Relaxed structures from a DFT study of these cases:
- an S vacancy with added 2 H near the interface of amorphous HfO2 on monolayer MoS2
- an S vacancy near the interface of amorphous HfO2 on monolayer MoS2

They can include metastable forms and reference structures, such as a clean host or a free molecule. Learned potentials proposed many of the starting structures, and made any amorphous part.

A periodic cell (H10Hf46Mo16O96S31), relaxed in r2SCAN+rVV10:
199
Lattice="12.6898 0 0 0 10.9897 0 0 0 19.6023" pbc="T T T"
S 1.349 1.414 1.502
S 7.723 1.398 1.484
S 10.904 1.406 1.526
S 9.336 4.143 1.511
S 12.52 4.131 1.532
S 6.107 4.151 1.537
S 1.419 6.857 1.54
S 7.698 6.902 1.524
S 10.918 6.871 1.491
S 2.991 9.604 1.511
S 12.516 9.631 1.489
S 9.31 9.659 1.521
S 4.532 1.398 1.564
S 3.007 4.12 1.596
S 4.537 6.907 1.6
S 6.123 9.676 1.565
Mo 10.922 8.712 3.032
Mo 2.884 0.464 3.057
Mo 9.305 0.499 3.068
Mo 12.48 0.467 3.068
Mo 6.178 0.576 3.081
Mo 1.39 3.196 3.118
Mo 4.63 3.183 3.128
Mo 7.738 3.233 3.05
Mo 10.915 3.236 3.087
Mo 2.983 5.953 3.141
Mo 6.144 5.978 3.113
Mo 9.311 5.985 3.054
Mo 12.502 5.966 3.079
Mo 1.399 8.703 3.07
Mo 7.713 8.739 3.079
Mo 4.548 8.752 3.131
H 5.333 1.77 4.178
H 3.746 1.112 4.362
S 1.345 1.359 4.644
S 7.744 1.439 4.647
S 10.883 1.391 4.631
S 9.315 4.162 4.62
S 7.742 6.912 4.636
S 10.891 6.892 4.595
S 9.335 9.619 4.578
S 12.495 9.607 4.597
S 3.023 4.072 4.68
S 6.188 4.13 4.662
S 12.493 4.152 4.651
S 1.384 6.884 4.662
S 4.573 6.902 4.685
S 2.947 9.66 4.652
S 6.137 9.727 4.651
H 9.018 10.11 6.681
H 11.215 7.436 7.002
H 9.002 3.408 7.15
O 2.469 2.033 7.214
O 12.042 2.576 7.33
O 11.868 10.66 7.26
O 9.118 10.799 7.348
H 6.27 5.427 7.426
O 12.103 7.514 7.372
Hf 10.702 1.197 7.546
O 6.682 6.302 7.54
O 1.568 4.762 7.599
O 3.615 6.623 7.615
O 5.304 3.878 7.773
O 4.281 9.792 7.812
O 8.925 2.811 7.915
O 1.877 9.777 7.958
O 5.145 1.089 8.239
Hf 3.072 0.512 8.308
Hf 1.02 2.851 8.332
Hf 3.57 4.73 8.256
O 10.989 4.986 8.338
Hf 12.631 9.289 8.403
O 7.539 8.974 8.47
Hf 6.564 2.589 8.648
Hf 0.075 5.817 8.559
Hf 3.228 8.219 8.629
Hf 5.953 10.209 8.837
O 1.271 7.508 9.052
O 7.473 0.675 9.241
O 1.012 1.108 9.287
Hf 7.176 7.04 9.254
O 10.446 0.714 9.441
O 9.087 6.431 9.417
O 10.677 8.848 9.405
Hf 9.072 10.06 9.402
O 7.446 4.404 9.55
O 2.954 3.197 9.567
Hf 9.58 4.399 9.605
O 5.27 8.083 9.567
O 0.566 4.256 9.896
O 3.674 5.556 10.141
O 3.141 0.178 10.312
O 12.164 6.544 10.436
O 0.416 9.701 10.355
O 5.92 2.538 10.511
O 11.097 3.19 10.573
O 3.031 8.29 10.76
O 8.414 8.539 10.844
O 5.763 10.573 10.77
Hf 10.187 7.352 10.936
O 8.531 2.653 11.005
O 6.475 6.226 11.088
Hf 1.138 0.519 11.184
Hf 0.852 7.93 11.171
Hf 10.285 1.569 11.319
Hf 4.592 6.966 11.296
O 8.85 10.932 11.31
Hf 7.076 1.065 11.421
Hf 2.908 3.999 11.428
O 10.23 5.338 11.376
Hf 6.818 4.163 11.547
Hf 12.175 4.674 11.628
Hf 4.01 10.186 11.849
O 1.487 5.442 11.953
O 1.763 2.304 12.08
O 11.617 8.263 12.124
O 12.023 0.76 12.197
O 4.854 4.264 12.265
O 5.215 8.603 12.479
O 2.048 10.248 12.485
Hf 8.239 9.301 12.758
O 4.517 0.623 13.045
O 6.833 2.439 13.032
O 8.173 4.684 13.026
O 9.259 7.397 12.984
O 1.487 7.891 13.03
O 3.736 6.558 13.139
O 7.114 10.884 13.178
O 9.787 1.697 13.299
O 12.288 3.582 13.36
O 9.936 9.835 13.518
O 12.176 6.155 13.639
O 2.762 4.029 13.669
Hf 1.77 6.078 13.983
Hf 11.163 0.359 14.138
Hf 1.306 2.599 14.132
Hf 11.043 7.944 14.057
O 6.005 5.961 14.187
Hf 8.518 3.025 14.277
Hf 5.013 7.759 14.33
Hf 5.879 0.894 14.445
Hf 4.621 4.475 14.433
Hf 8.039 6.292 14.386
O 7.172 8.325 14.389
Hf 1.588 9.459 14.379
O 12.238 9.59 14.553
O 1.692 0.546 14.662
O 3.544 9.11 14.833
O 4.771 2.513 15.126
O 9.98 6.175 15.126
Hf 11.552 4.787 15.162
O 12.428 1.766 15.342
O 0.921 4.57 15.314
O 1.359 7.539 15.374
O 7.508 1.797 15.533
O 10.17 3.278 15.456
O 7.796 4.535 15.507
O 3.42 5.828 15.47
O 5.696 10.31 15.667
O 10.166 0.542 15.81
O 9.898 8.722 15.875
O 2.248 2.602 16.101
O 11.972 6.572 16.386
O 5.234 7.807 16.358
O 7.837 6.937 16.468
O 5.273 4.512 16.596
Hf 7.074 8.902 16.585
O 1.627 9.683 16.64
Hf 1.263 0.727 16.71
Hf 3.886 9.522 16.844
Hf 11.208 2.1 17.032
Hf 4.217 2.471 17.09
Hf 10.153 7.12 17.099
O 11.816 4.104 17.152
Hf 0.808 7.742 17.237
O 8.062 10.541 17.169
O 3.327 0.538 17.292
Hf 1.209 3.995 17.284
Hf 7.183 5.08 17.323
O 12.057 0.131 17.406
Hf 3.789 5.998 17.439
Hf 10.243 10.193 17.354
Hf 7.73 1.566 17.501
O 1.605 5.936 17.839
O 3.053 7.923 17.795
O 5.784 1.583 17.914
O 11.585 8.473 17.928
O 0.525 2.225 18.003
O 3.231 4.01 18.045
O 7.807 3.449 18.147
O 5.642 9.431 18.142
O 9.731 1.291 18.191
O 9.155 5.669 18.222
O 8.928 8.513 18.245
O 5.656 6.11 18.512
H 9.532 4.881 18.631
H 5.841 10.287 18.55
H 5.814 6.93 18.996
H 8.798 8.335 19.182

A periodic cell (H10Hf46Mo16O96S31), relaxed in r2SCAN+rVV10:
199
Lattice="12.6898 0 0 0 10.9897 0 0 0 19.6023" pbc="T T T"
S 4.535 1.404 1.437
S 1.37 1.394 1.507
S 7.744 1.407 1.458
S 6.087 4.119 1.521
S 9.31 4.134 1.519
S 2.958 4.165 1.528
S 12.479 4.157 1.515
S 1.403 6.909 1.533
S 7.699 6.877 1.504
S 10.906 6.888 1.495
S 6.133 9.61 1.505
S 2.988 9.691 1.53
S 9.327 9.661 1.519
S 12.525 9.665 1.511
S 10.918 1.411 1.551
S 4.521 6.91 1.569
Mo 6.151 0.482 2.97
Mo 7.705 3.206 3.049
Mo 10.933 8.724 3.041
Mo 9.296 0.501 3.064
Mo 12.502 0.488 3.101
Mo 2.967 0.616 3.053
Mo 1.371 3.237 3.08
Mo 4.438 3.16 3.053
Mo 10.896 3.251 3.094
Mo 2.965 5.969 3.114
Mo 6.121 5.963 3.075
Mo 9.296 5.979 3.053
Mo 12.493 5.99 3.072
Mo 1.409 8.746 3.074
Mo 7.71 8.714 3.055
Mo 4.569 8.754 3.095
H 4.787 1.266 3.979
S 7.646 1.391 4.606
S 6.068 4.075 4.589
S 9.273 4.155 4.62
S 12.483 4.176 4.637
S 4.565 6.904 4.648
S 7.713 6.888 4.619
S 10.881 6.895 4.593
S 9.323 9.61 4.555
S 12.514 9.624 4.615
S 2.997 9.749 4.612
S 6.142 9.705 4.623
S 1.409 1.436 4.653
S 10.867 1.408 4.652
S 2.96 4.085 4.678
S 1.39 6.909 4.651
H 9.168 10.186 6.407
H 11.276 7.436 6.884
H 8.16 0.226 7.077
H 8.98 3.384 7.089
O 9.044 10.823 7.17
O 2.521 2.067 7.254
O 11.711 10.633 7.273
O 12.103 2.612 7.373
H 6.274 5.424 7.368
O 12.106 7.518 7.373
Hf 10.748 1.311 7.528
O 6.672 6.294 7.54
O 1.577 4.781 7.628
O 3.63 6.628 7.627
O 8.935 2.763 7.84
O 5.301 3.867 7.783
O 4.266 9.775 7.805
O 1.845 9.778 7.926
Hf 3.071 0.493 8.289
O 5.141 1.063 8.252
Hf 3.581 4.744 8.258
O 10.973 4.978 8.333
Hf 1.089 2.871 8.389
Hf 12.61 9.296 8.386
O 7.562 8.977 8.466
Hf 6.544 2.58 8.639
Hf 0.06 5.817 8.555
Hf 3.202 8.219 8.62
Hf 5.933 10.173 8.846
O 7.502 0.628 9.118
O 1.255 7.51 9.051
Hf 7.175 7.025 9.239
O 1.01 1.089 9.277
O 10.378 0.724 9.396
O 9.085 6.436 9.431
O 10.669 8.851 9.419
O 7.458 4.387 9.531
Hf 9.062 10.029 9.463
O 2.954 3.214 9.593
Hf 9.581 4.405 9.611
O 5.285 8.101 9.563
O 0.552 4.266 9.906
O 3.689 5.558 10.15
O 3.154 0.164 10.292
O 0.413 9.7 10.341
O 12.153 6.545 10.437
O 5.925 2.519 10.506
O 11.093 3.187 10.566
O 3.034 8.289 10.746
O 5.795 10.581 10.771
O 8.418 8.544 10.864
O 8.524 2.631 10.983
Hf 10.19 7.341 10.96
O 6.475 6.216 11.069
Hf 1.148 0.516 11.18
Hf 0.845 7.933 11.167
Hf 10.292 1.562 11.298
Hf 4.596 6.981 11.291
O 8.837 10.931 11.309
Hf 7.08 1.075 11.447
O 10.226 5.327 11.379
Hf 2.927 4.011 11.452
Hf 6.822 4.16 11.543
Hf 12.179 4.674 11.64
Hf 4.025 10.196 11.847
O 1.489 5.44 11.958
O 1.775 2.3 12.077
O 11.619 8.267 12.126
O 12.024 0.751 12.168
O 4.871 4.249 12.271
O 5.223 8.61 12.479
O 2.064 10.248 12.475
Hf 8.234 9.293 12.788
O 4.548 0.635 13.025
O 6.841 2.438 13.028
O 8.175 4.676 13.015
O 9.267 7.389 12.989
O 1.49 7.893 13.022
O 3.739 6.559 13.119
O 7.131 10.892 13.196
O 9.79 1.697 13.274
O 12.295 3.571 13.355
O 9.938 9.835 13.512
O 12.174 6.148 13.627
O 2.774 4.03 13.675
Hf 1.778 6.083 13.984
Hf 11.167 0.365 14.129
Hf 1.316 2.597 14.133
Hf 11.051 7.942 14.071
O 6.009 5.962 14.171
Hf 8.524 3.02 14.281
Hf 5.011 7.754 14.334
Hf 4.635 4.474 14.446
Hf 8.043 6.285 14.39
O 7.175 8.318 14.395
Hf 1.592 9.459 14.374
Hf 5.884 0.887 14.466
O 12.242 9.598 14.537
O 1.7 0.546 14.65
O 3.544 9.105 14.825
O 4.77 2.503 15.124
O 9.983 6.162 15.127
Hf 11.556 4.782 15.161
O 12.433 1.763 15.332
O 0.928 4.573 15.309
O 10.178 3.27 15.445
O 1.35 7.543 15.366
O 7.514 1.79 15.531
O 7.792 4.529 15.495
O 3.435 5.85 15.456
O 5.69 10.292 15.655
O 10.172 0.539 15.794
O 9.92 8.707 15.861
O 2.248 2.601 16.095
O 11.975 6.573 16.377
O 5.229 7.796 16.359
O 7.842 6.927 16.463
O 5.278 4.514 16.573
Hf 7.068 8.887 16.607
O 1.627 9.683 16.628
Hf 1.266 0.726 16.704
Hf 3.882 9.521 16.842
Hf 11.213 2.093 17.03
Hf 4.217 2.467 17.091
O 11.819 4.1 17.142
Hf 10.158 7.114 17.104
O 8.069 10.531 17.127
Hf 0.81 7.742 17.239
O 3.328 0.537 17.28
Hf 1.212 3.995 17.283
Hf 7.195 5.069 17.327
Hf 10.247 10.189 17.347
O 12.063 0.123 17.386
Hf 3.796 6.006 17.438
Hf 7.738 1.549 17.509
O 1.609 5.936 17.824
O 3.046 7.924 17.785
O 5.79 1.575 17.89
O 11.586 8.468 17.924
O 0.524 2.22 17.992
O 3.235 4.014 18.025
O 7.841 3.433 18.113
O 5.631 9.449 18.128
O 9.744 1.26 18.178
O 9.156 5.664 18.217
O 8.921 8.515 18.229
O 5.662 6.07 18.495
H 5.818 10.303 18.546
H 9.525 4.902 18.68
H 5.811 6.759 19.154
H 8.8 8.365 19.174

A periodic cell (H10Hf46Mo16O96S31, charge +2), relaxed in r2SCAN+rVV10:
199
Lattice="12.6898 0 0 0 10.9897 0 0 0 19.6023" pbc="T T T"
S 4.535 1.287 1.521
S 7.699 1.26 1.526
S 6.097 4.038 1.538
S 9.318 4.014 1.539
S 10.916 6.767 1.529
S 1.398 1.255 1.552
S 10.912 1.269 1.574
S 2.991 4.034 1.578
S 12.517 4.018 1.552
S 1.41 6.78 1.575
S 4.53 6.805 1.619
S 7.704 6.787 1.553
S 6.14 9.544 1.596
S 9.319 9.537 1.583
S 12.517 9.524 1.551
S 2.972 9.555 1.564
Mo 2.988 0.387 3.11
Mo 6.104 0.4 3.096
Mo 9.291 0.375 3.118
Mo 12.502 0.35 3.131
Mo 1.415 3.09 3.124
Mo 4.558 3.084 3.101
Mo 7.696 3.101 3.073
Mo 10.912 3.115 3.108
Mo 6.135 5.861 3.13
Mo 9.306 5.861 3.081
Mo 12.503 5.857 3.106
Mo 1.402 8.613 3.131
Mo 7.719 8.609 3.129
Mo 10.926 8.596 3.094
Mo 2.976 5.855 3.16
Mo 4.553 8.65 3.152
H 4.575 1.284 4.089
S 9.294 4.028 4.636
S 10.89 6.756 4.636
S 9.332 9.501 4.639
S 1.415 1.268 4.671
S 7.669 1.304 4.658
S 10.881 1.289 4.665
S 3.008 3.978 4.694
S 6.13 3.99 4.653
S 12.502 4.031 4.662
S 1.384 6.773 4.697
S 4.571 6.795 4.704
S 7.737 6.77 4.669
S 12.497 9.501 4.667
S 2.983 9.575 4.693
S 6.13 9.583 4.692
H 9.061 10.14 6.707
H 11.17 7.468 7.109
O 2.46 2.055 7.176
H 9.044 3.447 7.155
O 12.065 2.611 7.298
O 11.883 10.695 7.252
O 9.135 10.857 7.348
H 6.286 5.477 7.427
O 12.094 7.552 7.375
O 6.688 6.36 7.525
Hf 10.726 1.237 7.569
O 1.584 4.806 7.573
O 3.618 6.689 7.572
O 5.319 3.938 7.744
O 4.295 9.842 7.804
O 8.956 2.848 7.916
O 1.892 9.82 7.946
O 5.157 1.141 8.224
Hf 3.588 4.798 8.233
Hf 3.083 0.557 8.303
Hf 1.037 2.896 8.312
O 11.023 5.019 8.338
Hf 12.646 9.33 8.407
O 7.552 9.032 8.461
Hf 6.571 2.641 8.634
Hf 0.1 5.865 8.554
Hf 3.246 8.264 8.628
Hf 5.966 10.265 8.835
O 1.289 7.556 9.046
O 7.487 0.732 9.24
Hf 7.191 7.101 9.239
O 1.022 1.159 9.275
O 9.102 6.477 9.403
O 10.686 8.892 9.397
Hf 9.086 10.111 9.407
O 10.479 0.748 9.459
O 2.984 3.247 9.525
O 7.461 4.449 9.53
Hf 9.594 4.446 9.598
O 5.279 8.131 9.563
O 0.627 4.308 9.908
O 3.658 5.635 10.105
O 3.146 0.226 10.304
O 12.17 6.592 10.424
O 0.43 9.743 10.356
O 5.932 2.595 10.499
O 11.127 3.239 10.559
O 3.046 8.339 10.771
O 8.427 8.592 10.838
O 5.773 10.632 10.767
Hf 10.196 7.401 10.925
O 8.554 2.715 11.009
O 6.494 6.28 11.067
Hf 1.142 0.566 11.173
Hf 0.87 7.964 11.169
Hf 10.303 1.627 11.319
Hf 4.608 7.001 11.295
O 8.864 10.988 11.313
Hf 7.089 1.124 11.408
Hf 2.872 4.071 11.373
O 10.24 5.385 11.373
Hf 6.825 4.224 11.522
Hf 12.183 4.73 11.614
Hf 4.018 10.226 11.833
O 1.485 5.546 11.94
O 1.754 2.372 12.056
O 11.626 8.312 12.119
O 12.037 0.816 12.214
O 4.843 4.366 12.214
O 5.241 8.647 12.47
O 2.06 10.319 12.486
Hf 8.253 9.365 12.749
O 4.515 0.657 13.049
O 6.83 2.505 13.021
O 8.173 4.753 13.015
O 9.265 7.46 12.986
O 1.493 7.964 13.035
O 3.749 6.618 13.153
O 7.121 10.944 13.171
O 9.8 1.756 13.302
O 12.294 3.649 13.357
O 9.945 9.898 13.528
O 2.754 4.103 13.634
O 12.189 6.223 13.652
Hf 1.771 6.151 13.978
Hf 11.058 8.007 14.046
Hf 11.167 0.421 14.14
Hf 1.315 2.666 14.099
Hf 8.53 3.093 14.244
O 6.019 6.035 14.184
Hf 5.026 7.831 14.322
Hf 5.882 0.954 14.419
Hf 4.618 4.562 14.373
Hf 8.053 6.354 14.38
O 7.191 8.403 14.412
Hf 1.598 9.535 14.367
O 12.248 9.657 14.568
O 1.726 0.623 14.665
O 3.558 9.178 14.82
O 4.782 2.597 15.085
O 9.99 6.237 15.129
Hf 11.559 4.848 15.155
O 12.458 1.832 15.339
O 0.93 4.633 15.309
O 1.376 7.614 15.382
O 7.53 1.855 15.506
O 10.177 3.336 15.464
O 7.813 4.589 15.501
O 3.42 5.884 15.47
O 5.717 10.385 15.692
O 10.179 0.616 15.835
O 9.912 8.779 15.887
O 2.291 2.697 16.091
O 11.982 6.63 16.403
O 5.245 7.877 16.367
O 7.848 6.998 16.478
O 5.268 4.557 16.578
Hf 7.093 8.965 16.567
O 1.66 9.761 16.646
Hf 1.294 0.8 16.703
Hf 3.876 9.595 16.822
Hf 11.262 2.171 17.024
Hf 4.175 2.609 17.016
Hf 10.151 7.156 17.099
O 11.832 4.173 17.157
Hf 0.812 7.814 17.234
O 8.109 10.588 17.194
O 3.368 0.642 17.28
Hf 1.215 4.092 17.273
Hf 7.178 5.116 17.306
Hf 10.296 10.218 17.342
O 12.092 0.197 17.413
Hf 7.891 1.615 17.436
Hf 3.8 6.096 17.426
O 1.626 6.023 17.846
O 3.083 8.012 17.829
O 5.809 1.522 17.913
O 11.595 8.537 17.931
O 0.572 2.303 17.994
O 3.24 4.095 18.042
H 5.565 0.582 18.066
O 5.617 9.711 18.116
O 9.773 1.428 18.208
O 7.646 3.448 18.165
O 9.161 5.653 18.189
O 8.951 8.549 18.265
O 5.662 6.116 18.511
H 9.572 4.883 18.598
H 5.615 9.431 19.039
H 5.851 6.785 19.176
H 8.872 8.399 19.212

A periodic cell (H10Hf46Mo16O96S31, net moment 2 μB), relaxed in r2SCAN+rVV10:
199
Lattice="12.6898 0 0 0 10.9897 0 0 0 19.6023" pbc="T T T"
S 4.445 1.31 1.448
S 1.275 1.31 1.532
S 7.643 1.315 1.49
S 2.85 4.055 1.538
S 6.046 4.063 1.496
S 9.244 4.055 1.536
S 12.406 4.056 1.549
S 1.299 6.808 1.546
S 7.63 6.812 1.525
S 10.821 6.806 1.523
S 2.88 9.55 1.518
S 6.035 9.536 1.549
S 12.417 9.569 1.536
S 10.822 1.318 1.58
S 4.429 6.811 1.568
S 9.227 9.58 1.564
Mo 2.889 0.404 3.038
Mo 6.028 0.417 3.02
Mo 4.465 3.122 3.022
Mo 9.197 0.416 3.102
Mo 12.41 0.39 3.118
Mo 1.298 3.13 3.115
Mo 7.623 3.143 3.059
Mo 10.818 3.161 3.116
Mo 2.875 5.871 3.11
Mo 6.045 5.878 3.081
Mo 9.217 5.898 3.076
Mo 12.405 5.895 3.096
Mo 1.31 8.641 3.094
Mo 4.452 8.647 3.107
Mo 7.62 8.635 3.089
Mo 10.829 8.637 3.078
H 4.451 1.312 3.965
S 1.342 1.292 4.648
S 7.553 1.331 4.633
S 6.025 4.011 4.616
S 9.197 4.071 4.638
S 4.474 6.796 4.648
S 7.625 6.804 4.636
S 10.797 6.806 4.63
S 9.217 9.536 4.61
S 12.416 9.533 4.638
S 6.023 9.613 4.643
S 10.785 1.319 4.67
S 2.93 4 4.656
S 12.41 4.079 4.661
S 1.307 6.805 4.664
S 2.902 9.604 4.653
H 9 10.152 6.672
H 11.332 7.466 6.917
H 9.014 3.431 7.135
O 2.499 2.062 7.22
O 11.937 10.709 7.292
O 12.075 2.614 7.353
H 6.307 5.468 7.405
O 12.176 7.546 7.381
O 9.175 10.806 7.361
Hf 10.741 1.227 7.516
O 1.605 4.796 7.607
O 6.697 6.345 7.562
O 3.651 6.672 7.607
O 5.35 3.922 7.778
O 4.325 9.827 7.832
O 8.95 2.86 7.922
O 1.926 9.807 7.988
O 5.188 1.129 8.247
Hf 3.614 4.78 8.231
Hf 3.115 0.548 8.311
Hf 1.063 2.885 8.326
O 11.06 5.012 8.366
Hf 12.68 9.323 8.416
O 7.577 9.015 8.481
Hf 6.606 2.632 8.634
Hf 0.132 5.862 8.562
Hf 3.279 8.251 8.648
Hf 5.997 10.255 8.841
O 1.325 7.538 9.083
O 7.517 0.716 9.248
O 1.063 1.151 9.3
Hf 7.217 7.085 9.255
O 10.474 0.764 9.432
O 9.132 6.465 9.415
O 10.725 8.886 9.419
Hf 9.121 10.1 9.397
O 3.023 3.242 9.553
O 7.487 4.449 9.555
Hf 9.621 4.434 9.601
O 5.308 8.115 9.588
O 0.675 4.298 9.945
O 3.682 5.63 10.118
O 3.185 0.219 10.321
O 12.195 6.582 10.437
O 0.466 9.732 10.376
O 5.971 2.582 10.509
O 11.159 3.235 10.571
O 3.08 8.334 10.796
O 5.809 10.618 10.78
Hf 10.226 7.392 10.932
O 8.46 8.579 10.851
O 8.587 2.702 11.007
O 6.527 6.272 11.094
Hf 1.182 0.554 11.185
Hf 0.9 7.95 11.185
Hf 10.334 1.612 11.301
Hf 4.638 6.983 11.309
O 8.897 10.973 11.315
Hf 7.126 1.111 11.41
Hf 2.885 4.076 11.376
O 10.266 5.375 11.385
Hf 6.851 4.211 11.534
Hf 12.209 4.725 11.622
Hf 4.052 10.21 11.84
O 1.507 5.561 11.961
O 1.788 2.362 12.075
O 11.657 8.298 12.131
O 12.065 0.809 12.204
O 4.869 4.361 12.222
O 5.279 8.637 12.481
O 2.099 10.312 12.504
Hf 8.282 9.353 12.755
O 6.866 2.492 13.03
O 8.206 4.739 13.025
O 9.298 7.449 12.998
O 4.551 0.636 13.064
O 1.526 7.962 13.053
O 3.779 6.613 13.169
O 7.16 10.938 13.18
O 9.829 1.752 13.293
O 12.331 3.651 13.368
O 9.975 9.891 13.526
O 2.78 4.106 13.645
O 12.222 6.225 13.681
Hf 1.799 6.15 13.998
Hf 11.196 0.42 14.132
Hf 1.347 2.663 14.111
Hf 11.084 8.004 14.058
O 6.051 6.028 14.187
Hf 8.561 3.082 14.257
Hf 5.062 7.826 14.334
Hf 5.918 0.942 14.431
Hf 4.644 4.563 14.387
Hf 8.086 6.344 14.391
O 7.225 8.391 14.42
Hf 1.628 9.529 14.384
O 12.28 9.659 14.558
O 1.76 0.618 14.672
O 3.584 9.161 14.835
O 4.81 2.586 15.083
O 10.027 6.232 15.143
Hf 11.591 4.844 15.176
O 12.488 1.824 15.333
O 0.963 4.629 15.327
O 1.381 7.611 15.4
O 7.561 1.849 15.528
O 10.212 3.327 15.462
O 7.845 4.584 15.506
O 3.449 5.886 15.482
O 5.745 10.363 15.684
O 10.216 0.603 15.823
O 9.965 8.763 15.881
O 2.321 2.69 16.096
O 5.274 7.862 16.373
O 12.014 6.6 16.451
O 7.885 6.99 16.478
O 5.301 4.552 16.559
Hf 7.118 8.948 16.595
Hf 1.327 0.793 16.709
O 1.686 9.755 16.654
Hf 3.909 9.586 16.835
Hf 11.293 2.157 17.025
Hf 4.208 2.601 17.019
Hf 10.185 7.152 17.121
O 11.865 4.152 17.161
O 8.141 10.579 17.161
O 3.4 0.633 17.268
Hf 1.249 4.082 17.291
Hf 7.211 5.114 17.319
Hf 0.845 7.805 17.262
Hf 10.325 10.214 17.34
O 12.123 0.187 17.402
Hf 3.834 6.089 17.446
Hf 7.909 1.6 17.467
O 3.101 8.002 17.815
O 5.827 1.508 17.904
O 1.665 6.011 17.852
O 11.623 8.54 17.928
O 0.6 2.288 17.986
O 3.278 4.087 18.03
H 5.577 0.576 18.09
O 5.652 9.699 18.11
O 9.802 1.401 18.188
O 7.677 3.439 18.152
O 9.188 5.639 18.179
O 8.972 8.551 18.251
O 5.7 6.114 18.491
H 9.568 4.922 18.701
H 5.675 9.452 19.051
H 8.888 8.486 19.211
H 5.835 6.56 19.336
